Simulation summary

1. orthorhombic PdAg₂S [Cmcm], (530) surface: r²SCAN+rVV10 E_surf 1.0 J/m2
2. SnPo [Fm-3m], (331) surface: r²SCAN+rVV10 E_surf 0.4 J/m2
3. BeCN2 [Pna21], (010) surface: r2SCAN E_surf 1.4 J/m2
4. hexagonal Ti₃W₂B₄C₃ [P6̄m2], (101̄5) surface: r2SCAN E_surf 3.2 J/m2
5. cubic Fe₁₁Co₂Pd₃ [Pm3̄m], (210) surface: r2SCAN E_surf 2.3 J/m2
6. monoclinic Mn₃PdP₄ [P2₁/m], (011) surface: r2SCAN E_surf 1.1 J/m2
7. hexagonal Ti₂AlN [P6₃/mmc], (101̄1) surface: r2SCAN E_surf 2.1 J/m2
8. orthorhombic VMn₂Co₃B₃ [Pmma], (211) surface: r2SCAN E_surf 3.1 J/m2
9. TiNb5C4 [C2/m], (001) surface: r2SCAN E_surf 2.8 J/m2
10. monoclinic ZrWO₂N₂ [P2₁], (111̄) surface: r2SCAN E_surf 1.2 J/m2
11. Zr2TiVMo4N3 [P4/mmm], (001) surface: r2SCAN E_surf 1.7 J/m2
12. orthorhombic B₁₄Se₅ [Cmcm], (001) surface: r²SCAN+rVV10 E_surf 0.9 J/m2
13. tetragonal BaZrO₃ [I4/mcm], (100) surface: r2SCAN E_surf 1.3 J/m2
14. tetragonal Fe₉Co₄ [I4/m], (121) surface: r2SCAN E_surf 2.9 J/m2
15. rhombohedral Hf₂Ti₅ [R3̄m], (0001) surface: r2SCAN E_surf 1.8 J/m2
16. tetragonal AgInSn₂As₄ [I4̄], (211) surface: r²SCAN+rVV10 E_surf 0.7 J/m2